DFT results

formula  system  method  remark  I$_{IR}$ per cell (E ⊥ surface) [km/mol]
OH-terminated α-cristobalite SiO$_{2}$(101) with 4.9 single Si-OH groups per nm²  band of the rock of CH3 bonded to Si (mixed with the antisymmetric Si-C stretch of CH3 bonded to Si; motion of the slab's own bonds; the 3rd highest in wavenumber of 3 such; 2 modes per cell) at the reacting site before the step O-SiMe3* + SiH2(NEt2)2 → O-SiH2(NEt2)* + SiMe3(NEt2) (earlier: SiMe3(NMe2) binds at O-H and loses NMe2 as HNMe2), simulation cell of 1.6 nm²  r2SCAN+rVV10  not checked against measurements; less sure, as it couples to atoms that were held  1.8